We ran r²SCAN on the (12-32) surface of Ir4Cu2Ga9 (space group R3) and found that its surface energy per unit area is 1.29 J m-2.
We ran r²SCAN on the (100) surface of BiIrS (space group P213) and found that its surface energy per unit area is 0.99 J m-2.
We ran r²SCAN on the (001) BaW24Al4Ge2B24 surface (space group P-42m) (same facet, different termination) and found that its surface energy per unit area is 0.86 J m-2.
When the (110) MoAlSi surface (space group Fdd2) is calculated with r²SCAN, the surface energy per unit area is 2.18 J m-2.
When the (02-21) PbGe51 surface (space group R3) is calculated with r²SCAN, the surface energy per unit area is 0.92 J m-2.
When the (11-21) Hf3CuBe5 surface (space group P-62m) is calculated with r²SCAN, the surface energy per unit area is 2.09 J m-2.
We ran r2SCAN+U+rVV10 on the (10-1) Na2Cu(SO4)2 surface (space group C2/m) and found that its surface energy per unit area is 0.40 J m-2.
We ran r²SCAN on the (100) CaFe4P2 surface (space group P42/mnm) and found that its surface energy per unit area is 1.69 J m-2.